Computed values

Crystal & Space group & System & Method & Remark & ΔE$_f$ [eV] \\
\hline
HfSn3S6Se2 & Pm & neutral Sn vacancy (next to 2 S and 4 Se), 24-atom cell, from the pure elements & r2SCAN+rVV10 & doubtful & 4.1 \\
Mg2Cd2Zn3O7 & R3m & neutral Cd vacancy (site 2 of 2), 42-atom cell, from the pure elements & PET-OMat-S (machine-learned potential) & doubtful: the cell isn't fully relaxed & 4.3 \\
alpha-CaB$_2$H$_8$ & Fddd & neutral vacant hydrogen site (Vac$_\text{H}$) (site 1 of 2), vs. pure elements, 44 atoms/cell & rSCAN & doubtful: it includes the strain energy of another functional's geometry & 1.8 \\
CeMnSi & P4/nmm & neutral Mn-on-Si antisite, 24-atom cell, from the pure elements & HSE & doubtful: it includes the strain energy of another functional's geometry & 4.4 \\
ordered In$_{0.5}$Ga$_{0.5}$S$_{0.25}$Se$_{0.75}$ & Pm & neutral vacant gallium site (Vac$_\text{Ga}$) (next to 1 Ga, 2 S and 1 Se), vs. pure elements, 32 atoms/cell & r2SCAN+D4 & doubtful: it includes the strain energy of another functional's geometry & 2.9 \\
ZrTa2MoS8 & Pmm2 & neutral Ta vacancy (site 2 of 2), 24-atom cell, from the pure elements & GGA-PBEsol & doubtful: it includes the strain energy of another functional's geometry & 6.3 \\
ScHfZr6 & Amm2 & neutral Sc interstitial, 32-atom cell, from the pure elements & r²SCAN & - & 2.9 \\
ordered In$_{0.75}$Ga$_{0.25}$As$_{0.75}$Sb$_{0.25}$ & Amm2 & neutral gallium antisite on the indium site (Ga$_\text{In}$) (next to 4 As), vs. pure elements, 32 atoms/cell & vdW-DF3-opt2 & doubtful: it includes the strain energy of another functional's geometry & 0.0 \\
SnAlS$_2$ & R$\bar{3}$m & neutral vacant aluminum site (Vac$_\text{Al}$), vs. pure elements, 28 atoms/cell & HSE & doubtful: it includes the strain energy of another functional's geometry & 3.2 \\
ZnPVO5 & C2/c & neutral Zn vacancy, 32-atom cell, from the pure elements & r²SCAN & - & 1.2 \\
NiNbSi & Imma & neutral vacant nickel site (Vac$_\text{Ni}$), vs. pure elements, 36 atoms/cell & GGA-PBEsol & - & 2.3 \\
Mo2SiGe3 & Cm & neutral Mo vacancy (next to 8 Ge and 2 Si), 36-atom cell, from the pure elements & DFT-LDA & doubtful: it includes the strain energy of another functional's geometry & 2.7 \\